Calculated properties

MgZrTiO$_5$ in Cmc2$_1$, Nb$_{Ti}$, 1 out of 6 | r²SCAN (remark: doubtful) | maximum local spin moment: 0.225 μ_B
GaAl2BP4 in P3m1 | HSE06 | theoretical minimum direct band gap: 1.656 eV
Sc$_3$As$_2$ (010) in Pnma, 7.7 Å thick layer | r²SCAN | workfunction: 3.50 eV
TiMoSSe$_3$ in P-6m2 | r2SCAN+D3(BJ) | a-axis lattice constant: 3.353 Å | length of lattice vector c: 25.31 Å
Mg$_2$CdZnTe$_4$ in Amm2, In$_{Cd}$, 1 out of 4 | r2SCAN+D4 | theoretical max. energy gap near E$_F$: 1.552 eV | theoretical E$_{LUMO}$ − E$_{HOMO}$: 0.000 eV
CaBiO$_2$I (100) in I4mm, 4.0 Å thick layer | optB86b-vdW | E$_{vac}$ − E$_{VBM}$: 5.65 eV
ScIBr in P2$_1$/m | rVV10 | E$_f$: -1.63 eV atom⁻¹
AgIn$_5$ (110) in P4/mmm, 6.9 Å thick layer | SevenNet-l3i5 (machine-learned potential) | E$_{surf}$: 0.32 J m-2